formula, system, functional, remark, binding energy (positive if bound) relative to interstitial H 3.2 Å into the amorphous SiO2 (Fermi level at the CBM of monoclinic HfO2) [eV]
near-interface V_O–H defect in the m-HfO2(001)/a-SiO2 stack, 0.6 Å from interface 1 on the amorphous SiO2 side, DFT-HSE06, one site in one model; its rebonding leaves an atom further out short of a bond; not checked against measurements, 0.69